Ga5As4Sb [R3m, #160] / PBEsol (remark: without LO-TO splitting) / highest zone-center phonon 263 cm-1
niobium rhenium silicide (NbReSi) [P-62m, #189], (10-10) surface plane, 11.8 Å thick film / r²SCAN (remark: doubtful: it includes the strain energy of another functional's geometry) / surface energy 2.7 J/m2
Na4H3F [Pm-3m, #221] / PBEsol / mean electronic relative permittivity 2.788 / long-wavelength refractive index (mean over directions) 1.670 / birefringence (extraordinary less ordinary index) 0.000
aluminum hafnium zirconium carbide (Al4HfZrC5) [R3m, #160], B-on-C substitution (B_C) (site 4 of 5), 1 of 15 replaced / SevenNet-l3i5 (machine-learned potential) / substitution energy 1.4 eV
WC-type niobium nitride, (11-20) surface plane, 5.9 Å thick film / PBE / surface energy 2.8 J/m2
NbSi3C4 [P3m1, #156], neutral C vacancy defect (Vac_C) (site 2 of 4), 32-atom simulation cell, with respect to the elemental phases / PBEsol / formation energy 1.7 eV
Ga2AlP2Sb [P3m1, #156] / PBEsol / bulk modulus 71 GPa
antiperovskite La3AlC, Sb-on-Al substitution (Sb_Al), 1 of 8 replaced / revPBE+D3(BJ) (remark: doubtful: it includes the strain energy of another functional's geometry) / substitution energy -2.5 eV
SnSi3O8 [P2, #3] / SevenNet-0+D3(BJ) (machine-learned potential) / volume 9 Å³/atom
Ga2TeSe [P3m1, #156] / LDA / formation energy -0.4 eV/atom
hafnium ditelluride [P-3m1, #164], nanosheet, layer count 4 / SCAN / density of states within about 0.2 eV of the Fermi level 0.239 states/eV per atom
Sc4Zr2TiO12 [R-3] / optB88-vdW (remark: doubtful: it includes the strain energy of another functional's geometry) / energy of mixing from Sc4Ti3O12 and Sc4Zr3O12 in the R-3 structure 20.71 meV/atom